Simulation summary

MgF2 (magnesium fluoride) [P4_2/mnm], rutile-type, [001] uniaxial tension, all other stress components relaxed; r2SCAN (remark: past the first instability in r2SCAN); σ_true at 35% tensile strain: 24.3 GPa; σ_true at 37.5% tensile strain: 24.1 GPa; σ_true at 40% tensile strain: 23.7 GPa